Relaxed structures from a DFT study of interstitial O near the interface of amorphous ZrO2 on amorphous Al2O3

They can include metastable forms and reference structures, such as a clean host or a free molecule. Learned potentials proposed many of the starting structures, and made any amorphous part.

A periodic cell (Al52O159Zr40), relaxed in r2SCAN:
251
Lattice="11 0 0 0 11 0 0 0 23.5601" pbc="T T T"
O 0.703 4.46 0.149
Zr 0.02 6.507 0.171
Al 3.257 7.062 0.172
Zr 1.135 9.419 0.33
Zr 4.611 2.216 0.461
O 9.587 3.053 0.542
O 7.116 7.215 0.488
O 2.334 0.089 0.568
O 3.724 5.34 0.578
Zr 8.091 1.761 0.838
O 10.094 8.227 1.054
Zr 8.047 8.873 1.076
Zr 4.49 9.93 1.085
O 1.661 7.498 1.293
O 8.581 10.905 1.411
O 4.389 7.691 1.48
O 0.87 1.893 1.643
O 7.432 4.939 1.594
O 6.315 9.747 1.798
Zr 5.353 5.729 1.917
O 4.311 1.021 2.018
O 4.993 3.612 2.032
O 10.215 5.803 2.108
Zr 0.013 3.743 2.165
O 0.771 9.768 2.362
O 6.929 1.56 2.593
O 3.342 9.815 2.749
Zr 2.076 0.544 2.758
O 1.623 4.281 3.077
Zr 10.665 8.027 3.053
O 8.518 8.911 3.124
Zr 2.991 7.878 3.298
Zr 8.309 5.308 3.396
O 3.954 6.084 3.421
O 6.665 6.673 3.371
Zr 7.432 10.738 3.474
Zr 5.171 2.324 3.622
O 9.499 3.562 3.582
O 1.255 7.022 3.931
O 3.282 1.557 4.126
O 9.08 0.719 4.191
O 6.949 3.897 4.219
O 9.401 6.925 4.391
O 0.973 0.716 4.462
O 6.049 9.528 4.469
Zr 2.656 4.946 4.628
O 4.402 3.856 4.723
Zr 7.468 7.913 4.881
Zr 8.358 2.48 5.035
O 10.909 8.944 4.958
O 6.494 1.405 5.156
O 3.437 8.333 5.206
Zr 10.408 10.813 5.523
O 8.463 9.666 5.633
O 1.794 3.368 5.659
O 7.524 5.956 5.707
Zr 2.339 1.384 5.981
Zr 5.826 4.729 5.99
Zr 10.905 7.131 6.066
O 1.599 5.897 6.175
Zr 4.785 9.433 6.166
O 4.161 0.401 6.292
O 10.037 1.945 6.286
O 10.191 5.158 6.298
O 4.159 5.875 6.465
O 7.706 3.443 6.722
O 6.516 8.291 6.673
O 1.306 10.839 6.775
O 4.862 3.243 7.202
Zr 0.735 4.117 7.234
Zr 5.765 1.412 7.45
Zr 8.491 5.241 7.545
O 1.1 8.08 7.453
O 9.37 7.324 7.641
Zr 7.826 9.684 7.581
O 9.934 10.442 7.58
O 7.795 0.799 7.658
Zr 2.882 6.901 7.677
O 1.562 2.31 7.929
O 5.834 10.348 7.93
O 6.426 5.293 7.977
O 3.764 8.742 7.983
Zr 9.562 1.609 8.266
O 10.003 3.737 8.436
Zr 0.756 9.863 8.463
O 1.538 5.46 8.556
O 3.998 1.014 8.881
Zr 5.091 4.224 9.034
O 6.189 2.429 9.23
O 4.095 6.07 9.43
O 0.002 0.73 9.534
O 8.405 9.294 9.5
Zr 4.321 10.059 9.548
O 8.597 5.596 9.575
Zr 2.259 1.782 9.791
O 3.211 3.652 9.787
O 2.202 10.439 9.827
Zr 9.474 7.457 9.917
O 8.94 2.18 10.137
O 0.068 8.719 10.057
O 5.8 8.514 10.162
O 2.296 7.428 10.3
Zr 2.12 5.356 10.506
O 0.816 3.728 10.644
Zr 9.607 4.067 10.628
O 5.846 10.973 10.68
Zr 5.643 1.909 11.125
O 5.598 4.067 11.074
O 10.662 6.082 11.095
Zr 4.492 7.288 11.083
Zr 7.294 9.633 11.195
Zr 10.185 0.865 11.477
O 3.724 1.597 11.459
O 3.694 9.14 11.463
O 8.469 7.866 11.609
Zr 1.576 8.973 11.583
O 1.297 1.453 11.76
O 8.21 0.365 11.943
O 8.252 4.478 12.146
O 3.261 5.936 12.209
O 6.185 6.586 12.205
O 10.184 2.747 12.287
Al 6.53 4.854 12.281
O 10.946 10.119 12.303
Al 0.892 3.191 12.371
Al 2.745 1.24 12.917
Al 10.786 6.308 12.87
O 6.469 2.134 12.957
O 1.144 7.484 13.022
Al 7.56 7.37 13.129
O 0.706 4.814 13.206
O 6.963 9.12 13.168
O 2.116 10.485 13.402
Al 8.108 1.361 13.529
O 2.239 2.928 13.532
O 9.121 6.337 13.687
Al 2.76 6.619 13.81
O 4.233 0.669 13.86
O 9.807 0.752 13.863
O 6.63 4.66 14.043
Al 8.415 4.581 14.137
O 3.553 8.215 14.143
Al 0.32 10.688 14.06
Al 5.617 1.553 14.428
Al 3.574 10.03 14.449
O 8.648 2.849 14.46
O 7.026 0.487 14.727
O 4.388 5.904 14.659
Al 1.54 4.127 14.831
Al 6.846 9.719 14.838
O 6.777 7.333 14.909
O 0.853 1.228 15.042
Al 10.22 2.145 15.087
Al 4.912 7.569 15.189
Al 5.406 4.658 15.297
O 1.954 5.878 15.259
O 5.182 9.505 15.443
O 10.831 9.658 15.408
O 5.207 2.872 15.535
O 10.841 3.858 15.484
O 8.223 9.192 15.807
O 8.432 5.234 15.96
O 3.02 10.775 15.975
O 2.417 3.228 16.131
Al 8.201 7.331 16.084
Al 2.19 1.365 16.169
O 9.975 7.115 16.383
O 9.614 1.226 16.486
Al 9.32 10.424 16.513
Al 10.245 5.22 16.592
Al 0.072 8.476 16.713
O 4.306 7.383 16.858
Al 2.279 6.323 17.007
O 5.848 4.915 17.055
Al 4.318 10.341 17.21
O 5.269 0.776 17.334
Al 5.475 2.446 17.293
O 1.649 7.993 17.411
O 7.226 2.859 17.48
Al 7.64 4.655 17.484
O 0.704 5.59 17.521
Al 8.457 1.643 17.717
O 7.35 7.172 17.676
O 10.295 9.693 17.809
O 7.997 10.961 17.804
O 2.378 1.583 17.87
Al 2.499 3.42 17.932
Al 5.601 7.636 18.009
O 9.572 4.392 18.095
O 3.181 5.204 18.068
O 5.532 9.367 18.226
O 2.994 10.156 18.482
O 4.373 3.166 18.554
Al 4.882 4.978 18.623
Al 6.923 10.191 18.925
Al 2.132 8.74 18.986
O 1.126 3.629 19.069
Al 0.104 5.117 19.179
O 7.591 5.087 19.238
O 9.023 2.053 19.299
Al 2.359 0.596 19.369
O 5.311 6.575 19.367
Al 8.009 6.915 19.439
Al 10.582 10.405 19.403
O 0.571 0.825 19.574
O 9.748 6.76 19.667
O 7.704 8.803 19.713
Al 8.789 3.813 19.766
O 0.584 9.009 19.826
O 1.103 6.23 20.197
O 3.033 7.895 20.222
O 6.674 0.391 20.286
O 2.629 2.06 20.373
Al 0.83 2.454 20.362
O 5.317 4.39 20.443
Al 3.93 3.172 20.554
Al 10.995 7.551 20.606
O 9.379 10.784 20.604
Al 8.223 1.273 20.724
O 10.287 4.097 20.721
Al 2.668 6.269 21.021
O 3.854 10.426 20.973
O 2.405 10.642 20.983
O 7.816 3.04 21.083
Al 5.728 6.027 21.166
O 7.285 6.897 21.166
O 2.961 4.493 21.352
Al 7.3 8.627 21.429
Al 5.357 0.259 21.547
Al 4.044 8.68 21.501
O 5.016 2.162 21.584
O 5.726 9.303 21.746
Al 6.33 3.425 21.847
O 4.342 6.88 21.958
O 0.408 2.364 22.12
O 0.08 8.033 22.315
Al 9.488 10.631 22.356
O 8.384 0.987 22.506
Al 10.311 3.791 22.578
O 6.358 5.034 22.593
O 8.436 9.243 22.614
O 1.949 6.306 22.686
O 9.396 5.443 22.923
Al 2.469 4.493 23.12
O 3.161 8.833 23.124
O 0.026 10.928 23.111
O 5.176 0.323 23.304
O 2.746 2.72 23.421
Al 1.267 1.459 23.456
O 6.537 2.685 23.509
Al 7.728 5.656 23.517

A periodic cell (Al52O159Zr40, charge +1, net moment 1 μB), relaxed in r2SCAN:
251
Lattice="11 0 0 0 11 0 0 0 23.5601" pbc="T T T"
O 0.706 4.439 0.153
Zr 0.004 6.482 0.177
Al 3.202 7.029 0.262
Zr 1.102 9.395 0.353
Zr 4.616 2.176 0.48
O 9.589 3.036 0.54
O 7.089 7.201 0.487
O 2.325 0.049 0.624
O 3.72 5.317 0.596
Zr 8.088 1.75 0.847
O 10.073 8.215 1.04
Zr 8.025 8.859 1.074
Zr 4.466 9.906 1.159
O 1.632 7.468 1.312
O 8.586 10.886 1.36
O 4.362 7.667 1.547
O 7.412 4.918 1.596
O 0.87 1.882 1.654
O 6.306 9.739 1.812
O 4.322 0.975 2.034
O 4.979 3.574 2.04
Zr 5.34 5.704 1.955
O 10.203 5.791 2.104
Zr 0.011 3.73 2.175
O 0.734 9.754 2.37
O 6.923 1.53 2.586
Zr 2.05 0.528 2.79
O 3.312 9.792 2.822
O 1.616 4.278 3.082
Zr 10.638 8.02 3.053
O 8.504 8.9 3.121
Zr 8.299 5.292 3.402
O 6.654 6.657 3.375
Zr 2.985 7.853 3.378
O 3.946 6.051 3.46
Zr 7.423 10.718 3.51
Zr 5.17 2.289 3.634
O 9.495 3.555 3.585
O 1.227 7.029 3.955
O 3.267 1.541 4.13
O 9.084 0.717 4.166
O 6.938 3.875 4.214
O 9.383 6.911 4.389
O 0.955 0.714 4.477
O 6.019 9.491 4.47
O 4.4 3.811 4.738
Zr 2.656 4.897 4.652
Zr 7.454 7.894 4.887
Zr 8.356 2.466 5.033
O 10.873 8.936 4.96
O 6.507 1.363 5.142
O 3.422 8.269 5.289
Zr 10.389 10.808 5.522
O 8.417 9.694 5.61
O 1.768 3.34 5.666
O 7.513 5.935 5.701
Zr 2.337 1.367 5.999
Zr 5.823 4.701 5.995
Zr 10.902 7.117 6.058
O 1.592 5.874 6.171
Zr 4.787 9.42 6.19
O 4.165 0.387 6.286
O 10.015 1.927 6.288
O 10.182 5.151 6.302
O 4.148 5.828 6.473
O 7.689 3.427 6.719
O 6.517 8.272 6.682
O 1.302 10.823 6.773
O 4.85 3.223 7.212
Zr 0.723 4.11 7.245
O 1.089 8.066 7.447
Zr 5.759 1.4 7.464
Zr 8.481 5.234 7.546
O 9.347 7.326 7.633
Zr 7.824 9.67 7.583
O 9.922 10.424 7.569
O 7.784 0.786 7.678
Zr 2.881 6.896 7.657
O 1.552 2.297 7.933
O 5.829 10.331 7.93
O 6.419 5.278 7.978
O 3.763 8.731 8.003
Zr 9.546 1.603 8.271
O 9.986 3.731 8.433
Zr 0.743 9.851 8.458
O 1.541 5.455 8.553
O 3.991 1.002 8.865
Zr 5.078 4.219 9.036
O 6.183 2.426 9.233
O 4.087 6.064 9.43
O 10.978 0.714 9.53
O 8.405 9.301 9.505
O 8.588 5.594 9.576
Zr 4.317 10.053 9.558
Zr 2.263 1.772 9.782
O 3.201 3.643 9.807
O 2.192 10.432 9.825
Zr 9.463 7.457 9.913
O 8.929 2.185 10.144
O 0.059 8.715 10.053
O 5.804 8.512 10.168
O 2.286 7.426 10.303
Zr 2.108 5.362 10.507
O 0.787 3.742 10.632
Zr 9.594 4.072 10.631
O 5.854 10.975 10.666
Zr 5.656 1.907 11.125
O 5.6 4.066 11.078
O 10.646 6.095 11.094
Zr 4.494 7.28 11.075
Zr 7.294 9.635 11.197
O 3.739 1.558 11.449
Zr 10.175 0.865 11.47
O 3.694 9.135 11.46
O 8.462 7.867 11.61
Zr 1.575 8.98 11.565
O 1.295 1.458 11.739
O 8.204 0.37 11.951
O 8.25 4.487 12.165
O 3.26 5.949 12.214
O 6.178 6.586 12.219
O 10.179 2.739 12.297
Al 0.883 3.195 12.348
Al 6.524 4.854 12.293
O 10.943 10.125 12.299
Al 2.735 1.252 12.894
Al 10.774 6.33 12.865
O 6.472 2.14 12.964
O 1.14 7.501 13.018
Al 7.556 7.376 13.129
O 0.693 4.829 13.184
O 6.96 9.126 13.176
O 2.123 10.485 13.394
Al 8.11 1.361 13.538
O 2.251 2.959 13.482
O 9.114 6.356 13.704
Al 2.751 6.657 13.793
O 4.196 0.716 13.908
O 9.793 0.739 13.885
Al 0.319 10.69 14.042
Al 8.412 4.585 14.143
O 6.624 4.661 14.06
O 3.569 8.234 14.15
Al 5.623 1.566 14.424
O 8.65 2.853 14.472
Al 3.568 10.043 14.453
O 7.019 0.491 14.738
O 4.38 5.907 14.682
Al 1.539 4.178 14.772
Al 6.861 9.717 14.847
O 6.775 7.353 14.924
O 0.881 1.258 14.959
Al 10.234 2.156 15.069
O 1.931 5.931 15.233
Al 4.917 7.569 15.189
Al 5.395 4.65 15.308
O 10.852 9.682 15.422
O 10.86 3.868 15.474
O 5.188 9.536 15.466
O 5.23 2.855 15.568
O 8.246 9.198 15.816
Al 2.256 1.434 16.019
O 2.476 3.308 16.037
O 8.447 5.239 15.974
O 3.025 10.78 16.003
Al 8.221 7.331 16.078
O 9.998 7.113 16.396
O 9.674 1.245 16.497
Al 9.347 10.442 16.514
Al 10.268 5.22 16.595
Al 0.076 8.486 16.71
O 4.295 7.412 16.859
Al 2.304 6.353 16.97
O 5.853 4.914 17.065
Al 4.366 10.325 17.18
Al 5.502 2.445 17.321
O 5.261 0.777 17.442
O 1.661 8.013 17.406
O 7.25 2.874 17.523
Al 7.643 4.683 17.499
O 0.75 5.562 17.515
O 2.31 1.679 17.715
Al 8.512 1.673 17.72
O 7.364 7.162 17.673
Al 2.478 3.509 17.844
O 10.31 9.691 17.828
O 8.014 10.997 17.782
O 3.196 5.234 18.031
Al 5.615 7.621 18
O 9.614 4.398 18.113
O 5.541 9.355 18.216
O 4.336 3.169 18.534
Al 4.875 4.973 18.617
O 3.032 10.192 18.583
Al 6.923 10.223 18.885
Al 2.155 8.723 18.969
Al 2.348 0.713 19.112
O 1.19 3.619 19.105
Al 0.14 5.102 19.186
O 9.091 2.049 19.308
O 7.628 5.112 19.254
O 5.301 6.563 19.35
Al 8.045 6.947 19.435
Al 10.595 10.385 19.426
O 0.641 0.776 19.578
O 9.78 6.806 19.67
O 7.732 8.845 19.67
Al 8.815 3.818 19.77
O 0.659 9.041 19.874
O 1.135 6.233 20.189
O 3.033 7.908 20.237
O 6.68 0.4 20.273
O 2.679 1.934 20.33
Al 0.873 2.426 20.383
O 5.311 4.367 20.418
Al 3.931 3.137 20.513
Al 0.036 7.559 20.618
O 9.413 10.79 20.632
Al 8.245 1.275 20.716
O 10.309 4.104 20.732
O 7.81 3.03 21.047
Al 2.691 6.231 21.036
Al 5.756 6.007 21.13
O 7.263 6.953 21.133
O 3.547 10.48 21.231
O 2.945 4.431 21.345
Al 7.256 8.682 21.362
Al 5.359 0.271 21.539
O 5.626 9.36 21.535
O 5.015 2.132 21.556
Al 4.016 8.597 21.553
O 2.344 10.796 21.724
Al 6.332 3.403 21.832
O 4.354 6.827 21.927
O 0.434 2.345 22.12
O 0.094 8.028 22.328
Al 9.458 10.635 22.397
O 8.376 1.008 22.498
O 6.398 5.019 22.544
Al 10.32 3.775 22.583
O 8.347 9.273 22.599
O 1.957 6.278 22.692
O 9.389 5.429 22.927
Al 2.473 4.46 23.127
O 0.011 10.921 23.138
O 3.184 8.77 23.175
O 5.137 0.257 23.289
O 2.756 2.685 23.43
Al 1.273 1.435 23.477
O 6.52 2.658 23.494
Al 7.719 5.642 23.529

A periodic cell (Al52O159Zr40, charge -1, net moment 1 μB), relaxed in r2SCAN:
251
Lattice="11 0 0 0 11 0 0 0 23.5601" pbc="T T T"
O 0.747 4.502 0.121
Al 3.321 7.112 0.129
Zr 0.065 6.553 0.161
Zr 4.681 2.188 0.318
Zr 1.183 9.45 0.41
O 9.654 3.13 0.534
O 7.147 7.251 0.496
O 2.361 0.145 0.587
O 3.76 5.388 0.564
Zr 8.208 1.783 0.851
Zr 4.527 10.007 0.999
O 10.147 8.282 1.053
Zr 8.078 8.916 1.072
O 1.714 7.526 1.291
O 4.433 7.742 1.439
O 8.665 10.923 1.449
O 7.476 4.97 1.589
O 0.881 1.931 1.658
O 6.358 9.845 1.723
O 4.467 1.016 1.922
Zr 5.375 5.747 1.89
O 5.037 3.633 1.966
O 10.268 5.862 2.106
Zr 0.043 3.801 2.16
O 0.794 9.791 2.413
O 7.037 1.615 2.607
O 3.356 9.847 2.67
Zr 2.109 0.573 2.761
O 1.65 4.31 3.096
Zr 10.674 8.025 3.069
O 8.522 8.909 3.125
Zr 3.02 7.913 3.249
Zr 8.309 5.32 3.403
O 3.973 6.111 3.39
O 6.68 6.683 3.369
Zr 5.231 2.363 3.543
Zr 7.46 10.767 3.485
O 9.52 3.584 3.56
O 1.287 7.052 3.922
O 3.347 1.552 4.077
O 9.138 0.726 4.171
O 6.958 3.909 4.209
O 9.407 6.925 4.399
O 6.059 9.517 4.441
O 1.02 0.736 4.474
Zr 2.695 4.984 4.639
O 4.429 3.864 4.7
Zr 7.468 7.929 4.873
Zr 8.365 2.474 5.006
O 10.903 8.943 4.98
O 6.548 1.372 5.096
O 3.452 8.389 5.154
Zr 10.435 10.829 5.52
O 8.454 9.709 5.618
O 1.85 3.382 5.675
O 7.506 5.965 5.719
Zr 2.383 1.395 5.977
Zr 5.823 4.714 6.008
Zr 10.905 7.133 6.085
O 1.602 5.906 6.186
Zr 4.794 9.44 6.157
O 4.189 0.409 6.279
O 10.032 1.946 6.279
O 10.194 5.156 6.296
O 4.154 5.887 6.449
O 7.695 3.441 6.699
O 6.526 8.31 6.668
O 1.329 10.858 6.785
O 4.848 3.226 7.221
Zr 0.742 4.115 7.235
Zr 5.757 1.408 7.527
Zr 8.482 5.229 7.536
O 1.108 8.079 7.468
O 9.371 7.325 7.629
Zr 7.829 9.71 7.574
O 9.941 10.448 7.566
O 7.796 0.815 7.691
Zr 2.882 6.889 7.71
O 1.534 2.306 7.938
O 5.833 10.346 7.947
O 6.41 5.251 8
O 3.767 8.732 7.977
Zr 9.583 1.616 8.27
O 9.988 3.743 8.425
Zr 0.751 9.87 8.466
O 1.543 5.441 8.571
O 3.947 0.99 8.858
Zr 5.082 4.177 9.081
O 6.144 2.392 9.304
O 4.087 6.043 9.452
O 8.4 9.309 9.49
O 10.983 0.72 9.552
O 8.575 5.598 9.559
Zr 4.303 10.058 9.568
Zr 2.229 1.764 9.811
O 3.188 3.628 9.831
O 2.182 10.427 9.843
Zr 9.461 7.457 9.901
O 0.06 8.708 10.042
O 8.937 2.189 10.132
O 5.78 8.511 10.176
O 2.286 7.408 10.308
Zr 2.098 5.343 10.54
O 0.779 3.719 10.615
Zr 9.567 4.079 10.633
O 5.806 10.969 10.694
O 5.543 4.036 11.132
O 10.631 6.081 11.082
Zr 4.464 7.285 11.098
Zr 7.278 9.644 11.181
Zr 5.622 1.889 11.296
Zr 10.118 0.893 11.509
O 3.692 1.522 11.504
O 3.669 9.129 11.473
O 8.445 7.839 11.571
Zr 1.539 8.975 11.592
O 1.253 1.457 11.775
O 8.13 0.42 11.94
O 8.182 4.462 12.142
O 3.254 5.933 12.25
O 6.153 6.601 12.215
O 10.15 2.787 12.299
Al 0.861 3.196 12.341
Al 6.466 4.862 12.316
O 10.884 10.115 12.28
Al 10.755 6.305 12.862
Al 2.693 1.252 12.972
O 1.104 7.485 13.02
O 6.337 2.058 13.114
O 0.705 4.829 13.143
Al 7.564 7.36 13.116
O 7.052 9.124 13.149
O 2.069 10.437 13.345
O 2.196 2.953 13.51
Al 7.979 1.361 13.585
O 9.093 6.314 13.673
O 9.775 0.771 13.827
Al 2.728 6.603 13.853
Al 0.274 10.667 14.04
O 4.062 0.722 14.063
Al 8.345 4.571 14.143
O 6.573 4.727 14.065
O 3.498 8.193 14.156
Al 3.49 9.992 14.422
O 8.582 2.843 14.48
O 7.054 0.431 14.8
Al 1.478 4.083 14.79
O 4.317 5.955 14.806
Al 6.906 9.669 14.829
Al 5.484 1.411 14.949
O 6.784 7.402 14.911
O 0.88 1.181 15.001
Al 10.195 2.126 15.036
Al 4.906 7.614 15.208
O 1.818 5.833 15.25
O 5.188 9.53 15.273
O 10.766 3.852 15.381
Al 5.351 4.647 15.352
O 10.79 9.636 15.371
O 5.101 2.974 15.6
O 8.231 9.201 15.903
O 8.323 5.239 15.98
O 2.888 10.54 16.027
O 2.246 3.186 16.146
Al 8.188 7.311 16.121
Al 2.229 1.272 16.167
O 9.961 7.051 16.378
O 9.665 1.268 16.483
Al 10.072 5.033 16.592
Al 9.265 10.502 16.6
O 5.148 0.726 16.686
Al 10.986 8.476 16.672
O 4.446 7.819 16.914
Al 1.926 6.172 16.991
Al 4.454 10.08 17.032
O 5.845 5.072 17.072
O 1.55 7.878 17.361
Al 7.501 4.487 17.493
O 0.459 5.389 17.633
O 7.423 7.264 17.735
Al 8.626 1.889 17.776
O 6.994 2.715 17.815
O 9.279 3.813 17.782
O 10.341 9.728 17.816
O 8.07 0.148 17.861
O 2.591 1.549 17.856
Al 5.321 1.965 17.916
Al 2.513 3.393 17.899
O 3.086 5.291 17.948
Al 5.74 7.767 18.079
O 5.765 9.523 18.224
O 3.15 10.022 18.424
Al 4.808 5.086 18.537
O 4.249 3.325 18.603
Al 2.206 8.618 18.86
Al 7.151 10.253 19.01
O 1.215 3.539 19.17
O 7.792 5.138 19.17
O 5.3 6.631 19.344
Al 2.946 0.601 19.385
O 4.828 0.983 19.351
O 9.281 2.008 19.422
Al 0.267 5.072 19.394
Al 8.143 6.942 19.431
Al 10.795 10.401 19.399
O 0.991 0.625 19.616
Al 8.832 3.774 19.738
O 9.877 6.773 19.655
O 7.913 8.831 19.723
O 0.754 8.981 19.803
O 1.228 6.266 20.218
O 3.105 7.882 20.161
Al 1.027 2.229 20.37
O 5.426 4.447 20.393
O 6.972 0.324 20.459
Al 4.008 3.227 20.533
O 2.759 1.996 20.568
Al 0.086 7.584 20.605
O 9.624 10.765 20.631
O 10.261 4.268 20.694
Al 8.428 1.272 20.803
O 3.541 10.49 20.835
Al 2.785 6.312 21.049
Al 5.236 0.378 21.108
O 7.9 3.042 21.079
Al 5.767 6.076 21.135
O 7.316 6.948 21.124
O 3.046 4.54 21.35
Al 7.301 8.698 21.376
Al 3.998 8.789 21.42
O 5.673 9.318 21.452
O 5.072 2.315 21.65
Al 6.426 3.475 21.838
O 4.375 6.933 21.962
O 0.429 2.397 22.073
O 0.103 8.085 22.307
Al 9.606 10.581 22.362
Al 10.349 3.842 22.542
O 8.649 1.035 22.558
O 6.41 5.073 22.594
O 8.409 9.302 22.611
O 1.989 6.351 22.678
O 9.439 5.501 22.928
O 4.999 0.281 23.014
Al 2.518 4.526 23.113
O 3.158 8.889 23.076
O 0.136 10.942 23.107
O 2.771 2.759 23.441
Al 1.289 1.521 23.478
O 6.646 2.654 23.5
Al 7.771 5.702 23.522
